[PBE] tetragonal SiTa2 in P4/nmm: volume = 16.7 Å³ per atom